Calculated properties

r2SCAN run on Zr2Nb2Rh (I4/mmm, #139) finished: interband ε2 at 0.5 eV = 89, interband ε2 at 0.75 eV = 72, interband ε2 at 1 eV = 54, interband ε2 at 1.25 eV = 43, interband ε2 at 1.5 eV = 36, interband ε2 at 2 eV = 26
r2SCAN run on RbZn2F6 (P-31m, #162) finished: interband ε2 at 3 eV = 0.04, interband ε2 at 5 eV = 0.01
r2SCAN run on Sr2IrPd3Ge4 (P-4m2, #115) finished: interband ε2 at 0.5 eV = 39, interband ε2 at 0.75 eV = 43, interband ε2 at 1 eV = 39, interband ε2 at 1.25 eV = 31, interband ε2 at 1.5 eV = 19, interband ε2 at 2 eV = 13
r2SCAN run on Sc2Ir3Al9 (Cmcm, #63) finished: interband ε2 at 0.5 eV = 33, interband ε2 at 0.75 eV = 23, interband ε2 at 1 eV = 14, interband ε2 at 1.25 eV = 13, interband ε2 at 1.5 eV = 17, interband ε2 at 2 eV = 20
r2SCAN run on Mg5Pt6Au (Immm, #71) finished: interband ε2 at 0.5 eV = 81, interband ε2 at 0.75 eV = 36, interband ε2 at 1 eV = 20, interband ε2 at 1.25 eV = 16, interband ε2 at 1.5 eV = 16, interband ε2 at 2 eV = 17
r2SCAN run on SrRh2Ge2 (I4/mmm, #139) finished: interband ε2 at 0.5 eV = 20, interband ε2 at 0.75 eV = 21, interband ε2 at 1 eV = 20, interband ε2 at 1.25 eV = 19, interband ε2 at 1.5 eV = 16, interband ε2 at 2 eV = 15
r2SCAN run on Ni2Pt2Cu (Immm, #71) finished: interband ε2 at 3 eV = 12, interband ε2 at 5 eV = 4.9
r2SCAN run on Ba3Si2N4 (Imma, #74) finished: interband ε2 at 0.5 eV = 10, interband ε2 at 0.75 eV = 9.3, interband ε2 at 1 eV = 6.7, interband ε2 at 1.25 eV = 3.8, interband ε2 at 1.5 eV = 2.6, interband ε2 at 2 eV = 1.4
r2SCAN run on Pd2AgZn5 (I4/mmm, #139) finished: interband ε2 at 3 eV = 6.9, interband ε2 at 5 eV = 5.0
r2SCAN run on SrCa2Ir (Pnma, #62) finished: interband ε2 at 3 eV = 8.6, interband ε2 at 5 eV = 3.1
r2SCAN run on Ta2CuGa3 (P63/mmc, #194) finished: interband ε2 at 3 eV = 17, interband ε2 at 5 eV = 15
r2SCAN run on Sc2PdAu (P4/mmm, #123) finished: interband ε2 at 3 eV = 5.9, interband ε2 at 5 eV = 12